When PtPd2 (space group Cmcm) is calculated with DFT (PBE) (remark: doubtful), the density of states within about 0.4 eV of the Fermi energy is 1.597 states/eV per atom.
When Mo₄Cr₂CN₅ (space group P3m1, #156) ((0001) in-plane biaxial strain of -3.6%) is calculated with DFT (r2SCAN), the density of states within about 0.4 eV of the Fermi energy is 0.484 states/eV per atom.
We ran DFT (PBEsol) on CuPdOSe (space group Cm, #8) and found that its density of states within about 0.4 eV of the Fermi energy is 0.593 states/eV per atom.
When ScCo₄Al₈ (space group I4/mmm, #139) ((110) in-plane biaxial strain of +1.6%) is calculated with DFT (PBEsol), the density of states within about 0.4 eV of the Fermi energy is 0.651 states/eV per atom, the energy relative to the unstrained structure is 6.043 meV atom⁻¹ and the avg. in-plane stress (+ = tension) is 4.408 GPa.